Relaxed structures from a DFT study of CH3OH adsorbed on Mo(321) precovered with 7.2 Cl per nm²

They can include metastable forms and reference structures, such as a clean host or a free molecule. Learned potentials proposed many of the starting structures, and made any amorphous part.

A slab (CCl8H4Mo66O), relaxed in rev-vdW-DF2 with the first 30 atoms held:
80
Lattice="9.9571 0 0 -1.9914 11.1768 0 0 0 25" pbc="T T F"
Mo 0 0 6
Mo 7.966 1.863 6
Mo 5.974 3.726 6
Mo 3.983 5.588 6
Mo 1.991 7.451 6
Mo 0 9.314 6
Mo 2.987 0.532 6.841
Mo 0.996 2.395 6.841
Mo 8.961 4.258 6.841
Mo 6.97 6.121 6.841
Mo 4.978 7.983 6.841
Mo 2.987 9.846 6.841
Mo 5.974 1.065 7.683
Mo 3.983 2.927 7.683
Mo 1.991 4.79 7.683
Mo 0 6.653 7.683
Mo 7.966 8.516 7.683
Mo 5.974 10.379 7.683
Mo 8.961 1.597 8.525
Mo 6.97 3.46 8.525
Mo 4.978 5.322 8.525
Mo 2.987 7.185 8.525
Mo 0.996 9.048 8.525
Mo -0.996 10.911 8.525
Mo 3.983 0.266 9.366
Mo 1.991 2.129 9.366
Mo 0 3.992 9.366
Mo 7.966 5.854 9.366
Mo 5.974 7.717 9.366
Mo 3.983 9.58 9.366
Mo 6.993 0.795 10.211
Mo 4.996 2.67 10.227
Mo 3.017 4.524 10.198
Mo 1.009 6.405 10.213
Mo -0.974 8.248 10.21
Mo 6.982 10.123 10.235
Mo 0.034 1.31 11.073
Mo 8.01 3.162 11.06
Mo 6.019 5.042 11.076
Mo 4.035 6.893 11.06
Mo 2.028 8.771 11.075
Mo 0.044 10.618 11.065
Mo 4.986 -0.001 11.906
Mo 2.999 1.882 11.865
Mo 1.008 3.716 11.87
Mo -0.968 5.598 11.87
Mo 6.987 7.447 11.903
Mo 4.987 9.319 11.869
Mo 5.982 2.321 12.706
Mo 1.995 6.05 12.655
Mo 7.972 9.767 12.708
Mo 7.941 0.45 12.828
Mo 3.975 4.191 12.794
Mo -0.02 7.927 12.828
Mo 0.996 1.031 13.466
Mo 8.967 3.064 13.502
Mo 6.985 4.749 13.467
Mo 4.972 6.78 13.518
Mo 2.979 8.461 13.477
Mo 0.986 10.537 13.508
Mo 1.987 3.481 14.306
Mo -0.032 5.256 14.329
Mo 7.985 7.158 14.349
Mo 3.97 10.892 14.337
Mo 3.899 1.581 14.376
Mo 5.889 8.983 14.368
Cl 9.048 1.222 15.123
Cl 1.065 8.699 15.139
Cl 5.119 4.95 15.175
H 2.488 5.995 15.257
O 1.892 5.335 15.726
Cl 5.669 1.435 16.074
Cl 7.659 8.876 16.078
Cl 4.493 9.494 16.341
Cl 2.547 2.274 16.372
Cl 8.766 5.844 16.379
C 2.017 5.472 17.182
H 3.051 5.24 17.465
H 1.742 6.497 17.459
H 1.324 4.754 17.628

A slab (CCl8H4Mo66O), relaxed in rev-vdW-DF2 with the first 30 atoms held:
80
Lattice="9.9571 0 0 -1.9914 11.1768 0 0 0 25" pbc="T T F"
Mo 0 0 6
Mo 7.966 1.863 6
Mo 5.974 3.726 6
Mo 3.983 5.588 6
Mo 1.991 7.451 6
Mo 0 9.314 6
Mo 2.987 0.532 6.841
Mo 0.996 2.395 6.841
Mo 8.961 4.258 6.841
Mo 6.97 6.121 6.841
Mo 4.978 7.983 6.841
Mo 2.987 9.846 6.841
Mo 5.974 1.065 7.683
Mo 3.983 2.927 7.683
Mo 1.991 4.79 7.683
Mo 0 6.653 7.683
Mo 7.966 8.516 7.683
Mo 5.974 10.379 7.683
Mo 8.961 1.597 8.525
Mo 6.97 3.46 8.525
Mo 4.978 5.322 8.525
Mo 2.987 7.185 8.525
Mo 0.996 9.048 8.525
Mo -0.996 10.911 8.525
Mo 3.983 0.266 9.366
Mo 1.991 2.129 9.366
Mo 0 3.992 9.366
Mo 7.966 5.854 9.366
Mo 5.974 7.717 9.366
Mo 3.983 9.58 9.366
Mo 6.987 0.807 10.227
Mo 5.008 2.661 10.198
Mo 3 4.542 10.213
Mo 1.017 6.385 10.21
Mo -0.983 8.261 10.235
Mo 6.992 10.109 10.21
Mo 0.044 1.299 11.06
Mo 8.011 3.179 11.076
Mo 6.027 5.03 11.06
Mo 4.02 6.909 11.075
Mo 2.035 8.755 11.065
Mo 0.034 10.624 11.072
Mo 4.991 0.019 11.864
Mo 2.999 1.854 11.87
Mo 1.023 3.735 11.87
Mo -0.98 5.583 11.902
Mo 6.978 7.455 11.869
Mo 4.986 9.313 11.906
Mo 7.973 0.458 12.706
Mo 3.986 4.187 12.655
Mo 0.005 7.905 12.709
Mo 5.967 2.327 12.794
Mo 1.97 6.063 12.829
Mo 7.941 9.763 12.827
Mo 1.001 1.201 13.502
Mo 8.976 2.886 13.467
Mo 6.964 4.917 13.518
Mo 4.97 6.598 13.476
Mo 2.977 8.675 13.507
Mo 0.995 10.346 13.466
Mo 3.979 1.617 14.305
Mo 1.958 3.393 14.329
Mo 0.018 5.295 14.349
Mo 5.962 9.029 14.339
Mo 7.88 7.121 14.367
Mo 3.899 10.894 14.376
Cl 3.055 6.837 15.138
Cl -0.908 10.535 15.123
Cl 7.109 3.087 15.175
H 4.478 4.13 15.257
O 3.882 3.471 15.726
Cl -0.307 7.014 16.076
Cl 5.671 10.751 16.073
Cl 6.486 7.634 16.343
Cl 4.54 0.412 16.372
Cl 0.804 3.986 16.381
C 4.011 3.609 17.182
H 5.047 3.38 17.462
H 3.736 4.634 17.458
H 3.322 2.89 17.631

A slab (CCl8H4Mo66O), relaxed in rev-vdW-DF2 with the first 30 atoms held:
80
Lattice="9.9571 0 0 -1.9914 11.1768 0 0 0 25" pbc="T T F"
Mo 0 0 6
Mo 7.966 1.863 6
Mo 5.974 3.726 6
Mo 3.983 5.588 6
Mo 1.991 7.451 6
Mo 0 9.314 6
Mo 2.987 0.532 6.841
Mo 0.996 2.395 6.841
Mo 8.961 4.258 6.841
Mo 6.97 6.121 6.841
Mo 4.978 7.983 6.841
Mo 2.987 9.846 6.841
Mo 5.974 1.065 7.683
Mo 3.983 2.927 7.683
Mo 1.991 4.79 7.683
Mo 0 6.653 7.683
Mo 7.966 8.516 7.683
Mo 5.974 10.379 7.683
Mo 8.961 1.597 8.525
Mo 6.97 3.46 8.525
Mo 4.978 5.322 8.525
Mo 2.987 7.185 8.525
Mo 0.996 9.048 8.525
Mo -0.996 10.911 8.525
Mo 3.983 0.266 9.366
Mo 1.991 2.129 9.366
Mo 0 3.992 9.366
Mo 7.966 5.854 9.366
Mo 5.974 7.717 9.366
Mo 3.983 9.58 9.366
Mo 6.984 0.802 10.23
Mo 5.001 2.658 10.207
Mo 3.001 4.537 10.221
Mo 1.01 6.402 10.221
Mo -0.973 8.266 10.219
Mo 6.998 10.116 10.21
Mo 0.048 1.305 11.063
Mo 8.007 3.169 11.067
Mo 6.017 5.02 11.054
Mo 4.021 6.902 11.059
Mo 2.034 8.757 11.071
Mo 0.038 10.628 11.085
Mo 7.012 7.447 11.838
Mo 4.996 0.016 11.869
Mo 2.995 1.869 11.906
Mo 1.012 3.742 11.856
Mo -0.99 5.596 11.887
Mo 4.993 9.306 11.899
Mo 7.976 0.463 12.712
Mo 3.993 4.17 12.7
Mo 5.959 2.305 12.827
Mo 2.021 6.038 12.784
Mo 0.026 7.907 12.798
Mo 7.977 9.776 12.788
Mo 0.987 1.236 13.516
Mo 8.962 2.875 13.467
Mo 6.951 4.904 13.477
Mo 4.973 6.603 13.457
Mo 2.995 8.668 13.496
Mo 1.025 10.378 13.47
Mo 5.999 8.947 14.244
Mo 4.005 1.582 14.346
Mo 0.014 5.283 14.264
Mo 1.893 3.458 14.394
Mo 7.791 7.154 14.359
Mo 3.939 10.857 14.404
Cl 3.138 6.82 15.144
Cl -0.93 10.598 15.134
Cl 7.074 3.089 15.155
Cl -0.013 7.507 15.496
Cl 3.685 3.326 16.075
Cl 5.545 10.175 16.245
H 6.246 6.156 16.326
Cl 4.581 0.266 16.373
Cl 0.572 4.182 16.399
O 7.024 6.733 16.46
H 8.153 5.431 17.672
C 7.675 6.419 17.722
H 8.431 7.192 17.887
H 6.925 6.452 18.523

A slab (CCl8H4Mo66O), relaxed in rev-vdW-DF2 with the first 30 atoms held:
80
Lattice="9.9571 0 0 -1.9914 11.1768 0 0 0 25" pbc="T T F"
Mo 0 0 6
Mo 7.966 1.863 6
Mo 5.974 3.726 6
Mo 3.983 5.588 6
Mo 1.991 7.451 6
Mo 0 9.314 6
Mo 2.987 0.532 6.841
Mo 0.996 2.395 6.841
Mo 8.961 4.258 6.841
Mo 6.97 6.121 6.841
Mo 4.978 7.983 6.841
Mo 2.987 9.846 6.841
Mo 5.974 1.065 7.683
Mo 3.983 2.927 7.683
Mo 1.991 4.79 7.683
Mo 0 6.653 7.683
Mo 7.966 8.516 7.683
Mo 5.974 10.379 7.683
Mo 8.961 1.597 8.525
Mo 6.97 3.46 8.525
Mo 4.978 5.322 8.525
Mo 2.987 7.185 8.525
Mo 0.996 9.048 8.525
Mo -0.996 10.911 8.525
Mo 3.983 0.266 9.366
Mo 1.991 2.129 9.366
Mo 0 3.992 9.366
Mo 7.966 5.854 9.366
Mo 5.974 7.717 9.366
Mo 3.983 9.58 9.366
Mo 6.997 0.798 10.202
Mo 4.993 2.665 10.231
Mo 3.007 4.525 10.203
Mo 1.007 6.401 10.209
Mo -0.981 8.269 10.212
Mo 6.989 10.122 10.232
Mo 0.036 1.301 11.087
Mo 8.001 3.164 11.059
Mo 6.011 5.033 11.068
Mo 4.034 6.886 11.054
Mo 2.035 8.765 11.064
Mo 0.043 10.62 11.073
Mo -0.991 5.61 11.821
Mo 3 1.882 11.867
Mo 1.001 3.719 11.89
Mo 6.997 7.433 11.919
Mo 5.014 9.323 11.867
Mo 3.003 11.173 11.903
Mo 5.984 2.314 12.705
Mo 1.99 6.033 12.69
Mo 7.951 0.469 12.822
Mo 3.954 4.182 12.815
Mo 0.053 7.912 12.764
Mo 8.024 9.748 12.793
Mo 1.02 1.069 13.47
Mo 8.941 3.087 13.488
Mo 6.964 4.722 13.492
Mo 4.962 6.769 13.502
Mo 2.995 8.463 13.457
Mo 1.024 10.528 13.503
Mo -0.062 5.351 14.305
Mo 8.013 7.033 14.328
Mo 5.817 9.004 14.288
Mo 3.909 1.555 14.369
Mo 1.98 3.437 14.352
Mo 3.994 10.87 14.369
Cl 9.02 1.276 15.113
Cl 5.013 4.92 15.144
Cl 1.141 8.649 15.109
Cl 7.992 9.364 15.4
Cl 5.684 1.433 16.086
Cl 1.319 5.062 16.236
Cl 2.537 2.068 16.354
Cl 4.72 9.532 16.41
O 7.371 6.632 16.522
H 6.408 6.806 16.564
H 7.345 4.549 16.868
C 7.678 5.48 17.351
H 8.766 5.465 17.475
H 7.193 5.602 18.328

A slab (CCl8H4Mo66O), relaxed in rev-vdW-DF2 with the first 30 atoms held:
80
Lattice="9.9571 0 0 -1.9914 11.1768 0 0 0 25" pbc="T T F"
Mo 0 0 6
Mo 7.966 1.863 6
Mo 5.974 3.726 6
Mo 3.983 5.588 6
Mo 1.991 7.451 6
Mo 0 9.314 6
Mo 2.987 0.532 6.841
Mo 0.996 2.395 6.841
Mo 8.961 4.258 6.841
Mo 6.97 6.121 6.841
Mo 4.978 7.983 6.841
Mo 2.987 9.846 6.841
Mo 5.974 1.065 7.683
Mo 3.983 2.927 7.683
Mo 1.991 4.79 7.683
Mo 0 6.653 7.683
Mo 7.966 8.516 7.683
Mo 5.974 10.379 7.683
Mo 8.961 1.597 8.525
Mo 6.97 3.46 8.525
Mo 4.978 5.322 8.525
Mo 2.987 7.185 8.525
Mo 0.996 9.048 8.525
Mo -0.996 10.911 8.525
Mo 3.983 0.266 9.366
Mo 1.991 2.129 9.366
Mo 0 3.992 9.366
Mo 7.966 5.854 9.366
Mo 5.974 7.717 9.366
Mo 3.983 9.58 9.366
Mo 6.983 0.817 10.213
Mo 5 2.66 10.21
Mo 2.999 4.535 10.235
Mo 1.018 6.384 10.21
Mo -0.979 8.258 10.227
Mo 6.999 10.112 10.198
Mo 0.052 1.305 11.06
Mo 8.003 3.183 11.075
Mo 6.018 5.029 11.065
Mo 4.017 6.899 11.072
Mo 2.036 8.75 11.06
Mo 0.045 10.63 11.076
Mo 5.005 0.01 11.871
Mo 3.004 1.858 11.902
Mo 1.004 3.73 11.869
Mo -0.988 5.588 11.906
Mo 6.982 7.471 11.865
Mo 4.991 9.305 11.87
Mo 7.969 0.462 12.654
Mo 3.989 4.179 12.708
Mo 0.007 7.909 12.707
Mo 5.954 2.338 12.828
Mo 1.967 6.038 12.827
Mo 7.958 9.779 12.794
Mo 0.989 1.192 13.518
Mo 8.954 2.873 13.476
Mo 6.961 4.948 13.507
Mo 4.979 6.62 13.466
Mo 2.992 8.653 13.502
Mo 1.01 10.337 13.468
Mo 4 1.57 14.349
Mo -0.012 5.304 14.338
Mo 5.97 9.07 14.306
Mo 3.951 10.844 14.329
Mo 1.908 3.396 14.368
Mo 7.882 7.169 14.376
Cl 7.041 3.111 15.14
Cl 3.074 6.81 15.123
Cl -0.857 10.539 15.175
H 8.462 0.406 15.264
O 5.873 10.922 15.729
Cl 3.678 3.289 16.076
Cl -0.304 7.026 16.073
Cl 0.516 3.911 16.343
Cl 4.783 0.258 16.379
Cl 6.53 7.862 16.372
C 5.994 11.052 17.186
H 7.713 0.9 17.465
H 7.026 10.816 17.471
H 5.298 10.334 17.627
